First-principles data

Q: What does r²SCAN+rVV10 give for zinc blende GaN co-doped with 8.33% Sr and 8.33% Zr on the cation sites (relaxed lattice parameters and positions (zero stress), one Ga40Sr4Zr4N48 SQS, no configurational averaging) (remark: not checked against measurements)?
A: The lattice constant a is 4.609 Å.

Q: What does r²SCAN+rVV10 give for Al0.75Sc0.25N in the zinc blende structure with magnesium occupying 6.25% of the cation sites and compensating vacancies at 2.08% of the nitrogen sites (relaxed lattice parameters and positions (zero stress), one Al33Sc12Mg3N47 SQS, no configurational averaging)?
A: The mean Bader charge of Al is 2.48 e, the mean Bader charge of Sc is 1.85 e, the mean Bader charge of Mg is 1.64 e and the mean Bader charge of N is -2.32 e.